Computed values

Within r2SCAN+rVV10, BaNbS4 [C2/c] is found to have a barium 5p occupation number per atom of 6.0, an EF-referenced center of mass of the occupied Ba 5p partial DOS of -13.21 eV, a niobium 4d occupation number per atom of 4.0, a sulfur 3p occupation number per atom of 4.6 and an EF-referenced center of mass of the occupied S 3p partial DOS of -3.49 eV.
Within r2SCAN+rVV10 shifted to the HSE06 gap, rubidium yttrium beryllium chloride (RbYBe2Cl8) [R-3, No. 148] is found to have a refractive index perpendicular to the c axis at 589 nm of 1.75 and a real part of the refractive index for E ∥ c at 589 nm of 1.76.
Within r2SCAN+rVV10, RbLaSiS4 [Pnma, No. 62] is found to have an effective hole mass parallel to b of 0.32 m_e and an effective hole mass along the crystallographic c axis of 20 m_e.
hafnium zirconium tin carbide (HfZrSnC) [P-3m1, No. 164] was studied in DFT-r2SCAN, where its ⟨ε2^inter⟩ (800–2500 nm) equals 22.
nickel aluminum silicide (NiAl2Si) [Pnma, No. 62] was studied in DFT-r2SCAN, where its Vzz(Ni) equals -1.72 ×10²¹ V/m², its electric field gradient asymmetry η at the nickel nucleus equals 0.04, its magnitude of the Ni quadrupole coupling constant equals 6.75 MHz, its highest nuclear quadrupole resonance frequency of nickel equals 3.38 MHz, its Vzz(Al) equals -2.36 ×10²¹ V/m² and its electric field gradient asymmetry η at the aluminum nucleus equals 0.72.
Nd2(HPO3)3·H2O [P21/c] was studied in DFT-r2SCAN (remark: 4f levels left out), where its energy above the ground-state hull equals 27 meV atom⁻¹ and its D_calc equals 3.82 g/cm³.
lithium neptunium hafnium sulfide (LiNpHfS4) [Imma, No. 74] was studied in DFT-r2SCAN, where its N(EF) with SOC equals 0.07 per eV per atom.
intermetallic Sc4CoRh2Au [R-3m, No. 166] was studied in DFT-r2SCAN, where its maximum local spin magnetic moment μ_spin within a sphere equals 1.52 μ_B.
Within r2SCAN+rVV10, C16H12F3NO4S [P-1, No. 2] is found to have a C–H nearest-neighbor distance of 1.08 angstrom, a C–O nearest-neighbor distance of 1.21 angstrom, a C–F nearest-neighbor distance of 1.34 angstrom, a closest C–C contact distance of 1.38 angstrom, a C–N nearest-neighbor distance of 1.39 angstrom and an O–S nearest-neighbor distance of 1.43 angstrom.
HfTi4Zn [P4/mmm] was studied in DFT-r2SCAN, where its Vzz(Hf) equals -9.52 ×10²¹ V/m², its electric field gradient asymmetry η at the hafnium nucleus equals 0.00, its magnitude of the Hf quadrupole coupling constant equals 776 MHz, its highest nuclear quadrupole resonance frequency of hafnium equals 166 MHz, its Vzz(Zn) equals -1.73 ×10²¹ V/m² and its electric field gradient asymmetry η at the zinc nucleus equals 0.00.
Within DFT-r2SCAN, intermetallic LaY3Pd4 [Pm, No. 6] is found to have a volume-specific absorption cross-section σ_abs/V of a small sphere in H₂O (400–700 nm) of 21 μm²/μm³ and a volume-specific absorption cross-section σ_abs/V of a small sphere in H₂O (700–1350 nm) of 6.7 μm²/μm³.
Sr2Rh5Si4 [Fmmm] was studied in DFT-r2SCAN, where its density of states at the Fermi level equals 0.47 per eV per atom.
Within r2SCAN+rVV10, Rb2MnGeTe4 [I-42m, No. 121] is found to have a Ge–Te nearest-neighbor distance of 2.61 angstrom, a Mn–Te nearest-neighbor distance of 2.77 angstrom and a closest Rb–Rb contact distance of 3.56 angstrom.
Within DFT-r2SCAN, Sc4CO [Imma, No. 74] is found to have a ΔHf of -1.38 eV atom⁻¹.
thallium silver neptunium selenide (TlAgNpSe3) [Cmcm, No. 63] was studied in r2SCAN+rVV10, where its magnitude of the Np spin magnetic moment with spin-orbit coupling equals 2.93 μ_B.
Within r2SCAN+U, uranium vanadium oxide (UV2O6) [P-31m, No. 162] is found to have an average volume per atom of 11.4 Å3/atom.